We ran r²SCAN on ThMnNi₄ (Pmma) and found that its maximum atomic magnetic moment μ_max is 3.50 μB, its spontaneous magnetization is 0.63 T, its absolute value of the spin polarization at E_F is 39 % and its ferromagnetic stabilization energy relative to the lowest competing magnetic order is 28 meV per magnetic atom.